Computed values

With r2SCAN ΔSCF on r2SCAN+rVV10 geometries, we obtain for a surface Hf atom (bonded to 5 O, and to O and Cl of the adsorbate; 3.0 Å below the adsorbate-free surface's top heavy atom) beside reacted SOCl2 (split into ClO2S (with O from the slab, on Hf) and Cl (on Hf)) on amorphous HfO₂ with 6.7 OH groups/nm² (coverage 0.84 per nm²) (remark: its lab check passed, but had no case like this; one small patch, and a learned potential made the glass; its calibration, in a metal, may not carry over; other products may be lower; less sure for a transition metal in a compound) a Hf 4f7/2 binding energy (referenced to the vacuum level of the adsorbate-free surface, calibrated to one measured line) of 21.09 eV.